Calculations on one triplet O2 molecule in MgAl2O4 in non-crystalline form (at one cell's bottleneck, in a ring of 5 Al and 5 O atoms, centred 1.21 Å from the nearest atom of the undisturbed glass, closest contact O to Al 2.15 Å, at the transition state) with r2SCAN+rVV10 (remark: a learned potential made the glass; bonds of the glass change; the search can miss sites where the gas takes an electron or reacts; for the intact gas, which may also react with the glass; the gas is partly an ion, which semilocal DFT favours; a lower path may be missing) yield a maximum guest harmonic frequency in the frozen-host approximation of 1270 cm^-1, a 2nd highest harmonic vibrational wavenumber of the guest in the rigid glass of 330 cm^-1, a 3rd highest harmonic frequency of the guest (host atoms fixed) of 300 cm^-1, a 4th largest harmonic wavenumber of the guest species with the host immobilized of 260 cm^-1 and a 5th largest harmonic wavenumber of the guest species with the host immobilized of 210 cm^-1.

Calculations on one Kr atom in Al3O3N in non-crystalline form (at one cell's bottleneck, in a ring of 5 Al, 2 N and 3 O atoms, centred 1.84 Å from the nearest atom of the undisturbed glass, closest contact Kr to N 2.47 Å, at the transition state) with r2SCAN+rVV10 (remark: a learned potential made the glass; bonds of the glass change; a lower path may be missing) yield a maximum guest harmonic frequency in the frozen-host approximation of 270 cm^-1 and a 2nd highest harmonic vibrational wavenumber of the guest in the rigid glass of 210 cm^-1.